DFT results

Q: What does MACE-MPA-0 (machine-learned potential) give for rhombohedral Ga1 In1 S3 (R$\bar{3}$, no. 148)?
A: The VRH shear modulus G is 21.44 GPa, the isotropic Young's modulus in the Voigt–Reuss–Hill (VRH) scheme is 59.00 GPa, the elastic constant C$_{11}$ is 120.6 GPa, the elastic constant C$_{12}$ is 76.29 GPa, the elastic constant C$_{13}$ is 48.84 GPa and the elastic constant C$_{33}$ is 124.8 GPa.

Q: What does PET-OMat-S+D3(BJ) (machine-learned potential) give for tetragonal Ga2 N4 Sc1 Y1 (I$\bar{4}$, no. 82)?
A: The VRH shear modulus G is 43.26 GPa, the isotropic Young's modulus in the Voigt–Reuss–Hill (VRH) scheme is 117.8 GPa, the elastic constant C$_{11}$ is 199.2 GPa, the elastic constant C$_{12}$ is 116.5 GPa, the elastic constant C$_{13}$ is 127.6 GPa and the elastic constant C$_{33}$ is 147.6 GPa.